DFT results

Formula & Symmetry & Case & Functional & Remark & Result & experiment \\
\hline
aluminum carbide (Al₂C) & P6₃/mmc & - & r²SCAN & - & lattice constant a 3.122 Å; lattice constant c 9.328 Å & - \\
TaNbAl2F10 & C2/m & - & r²SCAN & - & calculated band gap 0.00 eV & - \\
Ba₂MgO₆Te & Fm-3m & Sc(Ba), substituted fraction x = 1/8 & GGA-PBEsol & - & substitution energy 1.61 eV & - \\
Cl₂CoO₈ & - & freestanding sheet & MS1 & - & largest spin moment on one atom 2.729 μB & - \\
Bi2Sb2Se3Te3 & - & S substituting for Se (3-fold site) in a sheet, 1 in 6 & HSE & doubtful & ionization potential 5.78 eV & - \\
titanium tungsten silicide (TiWSi) & Pnma & (001) slab, 8.0 Å thick layer & GGA-PBEsol & - & work function 4.59 eV & - \\
LaAg2Sn & P63/mmc & (10-10) surface, 12.4 Å film & r²SCAN & - & surface energy 1.02 J/m2 & - \\
Hf3Zr2Se6Te4 & P3m1 & neutral Se-on-Te antisite (site 1 of 4), 45-atom cell & HSEsol & - & density of states within about 0.4 eV of the Fermi level 0.147 states/eV per atom & - \\
zinc-blende cadmium(II) sulfide & F-43m & - & DD-PBE0 & - & calculated widest gap near the Fermi level 2.078 eV; calculated gap between filled and empty levels 2.078 eV & band gap 2.41 eV (cubic) \\
L13 CuPt₃ & - & V(Pt)⁰ (next to 4 Cu and 8 Pt), 32-atom supercell, Pt-rich conditions & r2SCAN+D3(BJ)-ATM & - & formation energy 1.57 eV & - \\
SrAu2Al2 & I4/mmm & - & HSE & - & calculated band gap 0.00 eV & - \\
V-Rh-Pt compound V₅RhPt₄ & P4/mmm & - & PET-OMat-S (machine-learned potential) & - & volume 14.1 Å³/atom & - \\